## CsRb2K2H5 in C2/m, No. 12
HSE06 results
remark: doubtful
mean electron effective mass: 0.53 electron masses

## AuAlSe2 in C2/c
PBEsol results
mean electron effective mass: 0.26 electron masses

## InGeTe3 in R-3, No. 148
HSE06+D3(BJ) results
mean electron effective mass: 0.31 electron masses

## Cs2SnCl4IBr in I4mm, No. 107
LDA results
mean electron effective mass: 0.29 electron masses

## CsRbSr2As2 in P4mm
r2SCAN results
mean electron effective mass: 0.25 electron masses

## LaPO4 in I41/a, No. 88
PBEsol results
remark: doubtful
mean electron effective mass: 5.69 electron masses

## RbNaPH in P3m1, No. 156
rMGGAC results
mean electron effective mass: 0.36 electron masses

## CdMg2Se2Te in Cmc21
LDA results
mean electron effective mass: 0.13 electron masses

## Sc4InAl2N7 in R3m, No. 160
r2SCAN results
mean electron effective mass: 0.51 electron masses

## Au2Sc2SeS3 in Cm, No. 8
TASK results
mean electron effective mass: 1.34 electron masses

## LiRhS2 in P-3m1, No. 164
LDA results
mean electron effective mass: 0.59 electron masses

## Zn7S3SeTe3 in R3m, No. 160
r2SCAN results
mean electron effective mass: 0.16 electron masses

## ZnCd3Te4 in Pmm2, No. 25
r2SCAN results
mean electron effective mass: 0.09 electron masses

## CsRbZnTe in F-43m, No. 216
PBEsol+D3(BJ) results
mean electron effective mass: 0.30 electron masses

## BaSnTeO6 in P-6c2, No. 188
r2SCAN results
mean electron effective mass: 0.47 electron masses

## LuTi2TaO8 in I-4m2
PBEsol results
mean electron effective mass: 1.03 electron masses